Simulation summary

With PBE0-D3(BJ)//ωB97X-D3(BJ), we obtain for gaseous NbS (name: niobium monosulfide) (remark: the doublet is spin-contaminated, so the true gap may differ much) an Eel(doublet) − Eel(quartet) of 0.55 eV. Calculations on Ca-Si co-doped wurtzite AlN with 8.33% Ca and 8.33% Si on the cation sites ((0001) film, εxx = εyy = +2%, single SQS cell (Al40Ca4Si4N48)) with r2SCAN+rVV10 yield a mean Z*⊥(Al), perpendicular to c of 2.56 e, an average cc component of the Born effective charge tensor of Al of 2.71 e, a mean Z*⊥(Ca), perpendicular to c of 2.13 e, an average cc component of the Born effective charge tensor of Ca of 2.23 e, a mean Z*⊥(Si), perpendicular to c of 3.11 e and an average cc component of the Born effective charge tensor of Si of 3.31 e. With HSE06 on r2SCAN+rVV10 geometries, we obtain for a 5-layer stack of MoS2 in AbA BcB AbA BcB CbC stacking (atomic planes listed from the bottom, A/B/C for anions and a/b/c for cations) (remark: not checked against measurements) a VB edge position at Γ relative to E_vac on the upper side of -5.775 eV, a layer 1 character of the valence-band maximum (bottom layer = 1) of 6 %, a layer 2 character of the valence-band maximum (bottom layer = 1) of 27 %, a layer 3 character of the valence-band maximum (bottom layer = 1) of 36 %, a layer 4 character of the valence-band maximum (bottom layer = 1) of 26 % and a layer 5 character of the valence-band maximum (bottom layer = 1) of 6 %. With r2SCAN+rVV10, we obtain for a surface Ga atom (bonded to 2 F and 3 O; 1.6 Å below the surface's top heavy atom; one of 4 alike) of fluorinated β-Ga2O3(010), with 2.9 terminal F and 8.7 bridging F per nm² (remark: the surface is metastable, as it has a lower form) a shortest Ga-F bond distance of 1.74 Å, a longest Ga–F bond length of 1.99 Å, a shortest Ga-O bond distance of 1.87 Å and a longest Ga–O bond length of 2.04 Å. Calculations on a Mg–As defect pair (MgC–AsC) in diamond (C) (lowest-energy structure taken separately for each charge) with hybrid DFT (HSE06) yield a lowest principal value of the defect elastic dipole, q = -1, Fermi energy at the valence-band maximum (expansion positive) of 37.0 eV, an intermediate principal value of the elastic dipole tensor (positive = expansive) for charge state -1, Fermi level at the VBM of 68.2 eV and a largest principal value of the elastic dipole tensor in charge state -1 with the Fermi level at the VBM (positive for lattice expansion) of 68.2 eV. Calculations on the reaction O-Co(C5H5)* + H2O → O-Co(OH)* + CpH (co-reactant's ligand exchange; following O-H* + CoCp2 → O-Co(C5H5)* + CpH; the grafted Co is bonded to one O and one OH of the surface) on α-cristobalite SiO2(101) with 4.9 single silanols per nm² (1.63 nm² cell) with rev-vdW-DF2//r2SCAN+rVV10 (remark: r2SCAN+rVV10 missed its lab check on barriers; a spin crossing wasn't calculated; its electronic state is in doubt; the reference surface isn't in its lowest form; the reference surface relaxed to a lower form) yield an energy barrier measured from the adsorbed state of 1.69 eV and an overall activation energy, largest rise from any state to a later one, with desorption included of 2.12 eV. Calculations on the reaction ring-C6* → chain-C6* on Si-terminated CoSi2(111) (chain-C6: a chain of bare carbon atoms, ring-C6: a ring of bare carbon atoms) with rev-vdW-DF2 (remark: not checked against measurements; the surface itself rearranges) yield a reaction energy at infinite separation of the adsorbed species of -1.66 eV. Calculations on the zinc–barium neutral-atom pair in isolation (lowest state found, E(AB) − E(A) − E(B)) with scalar-relativistic Hartree-Fock (remark: not checked against measurements) yield a two-body interaction energy at 2.2 Å separation of 4.205 eV, a two-body interaction energy at 2.4 Å separation of 2.612 eV, a two-body interaction energy at 2.6 Å separation of 1.597 eV, a two-body interaction energy at 2.8 Å separation of 1.008 eV, a two-body interaction energy at 3 Å separation of 0.696 eV and a two-body interaction energy at 3.25 Å separation of 0.548 eV. With hybrid DFT (HSE06), we obtain for wurtzite AlN with Er on 4.17% of the cation sites (stress-free, one quasi-random Al46Er2N48 cell) a longitudinal acoustic velocity along c (open circuit) of 10.23 km/s. Calculations on the OsO2⁻ + F dissociation channel of electron attachment to an isolated OsO2F molecule with ωB97M-V//ωB97X-D3(BJ) (remark: not checked against measurements) yield an Eth (thermochemical, 0 K) of 2.04 eV. Calculations on N on the O site (NO) in cubic Y2O3 [Ia-3] (charge +2, spin 1/2, about C1 symmetry, nucleus: O with 4 Y at 2.17 to 2.35 Å, 4.65 Å from the atom with the most spin) with r2SCAN on HSE06 geometries (remark: in a test radical the isotropic part was over 25% off the all-electron value) yield an isotropic hyperfine parameter a for ¹⁷O of -2.43 MHz and an anisotropic ¹⁷O hyperfine coupling constant b (A∥ = a + 2b) of -1.48 MHz. With hybrid DFT (HSE06), we obtain for Zr on Hf's site next to interstitial H in monoclinic HfO2 [P21/c] (net spin 1 μB at charge 0 and 0 μB at charge -1, in a metastable form at charge -1) (remark: one charge is never the lowest (negative U); a lower electronic state was found; such barriers missed their lab check, and real ones can be far lower) a classical electron capture barrier at charge 0 from the configuration coordinate diagram of 0.10 eV and a Marcus-theory energy barrier to electron capture, initial charge 0 of 0.10 eV. With ωB97X-D3(BJ), we obtain for the gas-phase oxidative addition Ir(C2H4)Cp + NH3 → IrH(C2H4)(NH2)Cp a ΔSr(T = 298 K, P = 1 bar) of -156.9 J/(mol K) and a zero-point vibrational energy contribution to the heat of reaction of 9.3 kJ mol⁻¹. With DFT (r2SCAN), we obtain for an In atom (bonded to 5 O and 1 H; to 5 O without the defect; 1.95 Å from the defect) at an O vacancy holding two H (charge 0; as two H on metals; the missing O was bonded to 3 In and 1 Zn; nearest metals In at 2.1 Å, In at 2.2 Å, Zn at 2.3 Å, In at 3.1 Å and In at 3.2 Å) in amorphous indium gallium zinc oxide with an atomic ratio of In:Ga:Zn = 10:1:1 (remark: such values missed their lab check, which had only other elements; a learned potential made the glass) a ¹¹⁵In quadrupolar coupling constant C_Q of -185 MHz and an EFG tensor asymmetry of 0.78. Calculations on an O–C defect pair (ON–CSi) in β-Si3N4 (defect charge -1, N site with CN = 3, host d(N–Si) = 1.73–1.74 Å) with DFT (r2SCAN) yield a QTAIM charge of a single Si atom 5.7 Å away from the defect centre of 3.09 e. With harmonic transition-state theory on RPBE//rev-vdW-DF2, we obtain for HCl* → Cl* + H* on Al-terminated Al3Ta(110) (remark: a lower minimum than the products' lies just after the saddle) a log10(k_rev/s⁻¹) at 300 °C, per site at unit coverages of 1.8. Calculations on an O atom (bonded to 4 In; 3.68 Å from the defect) at interstitial H (charge -1; as a hydroxyl; nearest metals In at 2.7 Å, In at 2.7 Å, In at 2.9 Å, In at 3.0 Å and Ga at 3.0 Å) in amorphous indium gallium zinc oxide with an atomic ratio of In:Ga:Zn = 3:1:1 with DFT (r2SCAN) (remark: not checked against measurements; a learned potential made the glass; metals trap two of the electrons, and in HSE06 such forms are almost never as stable as charge +1; without the cell's charged background, about 0.2 eV higher per unit of positive charge; with the core hole its sign may differ) yield an O 1s BE shift (initial state only) vs. mean O BE of the defect-free film of 0.51 eV and an O 1s BE shift (initial state only, same atom, defective minus pristine) of -0.02 eV. With harmonic transition-state theory on optB88-vdW//rev-vdW-DF2, we obtain for cyclo[CCHCHCHCH]* → CHCHCHCCH* on Cu(111) (remark: the same calculation in rev-vdW-DF2 missed its lab check on barriers) a log10 k_fwd (s⁻¹) at 200 °C of -5.7, a log10 k_fwd (s⁻¹) at 300 °C of -2.4, a log10 k_fwd (s⁻¹) at 400 °C of -0.1 and a log10(k_rev/s⁻¹) at 300 °C of 3.8. Calculations on gaseous BCl2(OEt) (name: dichloro(ethoxy)borane) with binary-encounter-Bethe (BEB) theory on Hartree-Fock orbitals with an ωB97M-V threshold (remark: not checked against measurements) yield a σ_max (total electron-impact ionization) of 13.8 Å² and an incident electron energy at maximum ionization cross section of 78 eV. With HSE06-D3(BJ)//r2SCAN+rVV10, we obtain for the reaction SiF4(g) → SiF3* + F* (dissociative adsorption) at two bonded surface atoms (bare Si and bare Si) on otherwise H-passivated Si(110) surface (computational cell spanning 1.25 nm^2) (remark: r2SCAN+rVV10 missed its lab check on barriers) a reaction barrier with respect to the adsorbed initial state of 0.54 eV, a ΔE‡ relative to separated reactants of 0.26 eV, an activation barrier for the reverse reaction of 2.19 eV and an overall Ea (max. rise from any state to a later state) of 0.54 eV. Calculations on the gas-phase dissociative ionization e⁻ + AlMe(NCO) → Al(NCO)⁺ + CH3 + 2 e⁻ with ωB97M-V//ωB97X-D3(BJ) (remark: not checked against measurements) yield an Eth (thermochemical, 0 K) of 10.58 eV. Calculations on the third transition state in the aqueous cleavage of the Si-C bond of SiF3-CH3 (a cluster model of a low-k organosilicate) by water (2 further explicit waters, in pure water, associative path; at this point: Si-C breaks and 2 H transfers) with B3LYP-D4/C-PCM yield a d(Si–C) for the bond to the leaving group of 2.034 Å and an imaginary frequency magnitude of 1183 cm⁻¹. Calculations on the reaction Mo(CO)3* → Mo(CO)2* + CO* on Si-terminated tetragonal MoSi2(112) with rev-vdW-DF2 yield a stretched Mo-C bond length in the TS geometry (bond breaking) of 2.31 Å, a ν‡ (magnitude of the imaginary frequency, fixed slab) of 119 cm⁻¹, a net atomic Bader charges summed over the adsorbate in the transition state of -0.41 e and a zero-point energy correction to the forward activation energy of -0.04 eV. With CCSD(T)//ωB97X-D3(BJ), we obtain for gaseous FeO(OH) (name: hydroxooxoiron) (remark: not checked against measurements; a ground state's spin is unsure) an ionization energy without geometry relaxation of 10.44 eV, a vertical EA of 1.79 eV and an electron affinity (adiabatic) of 1.90 eV.